First-principles data

tetragonal WRu2Ni (P4/mmm, #123) by HSE12 -> volume 13.0 Å³/atom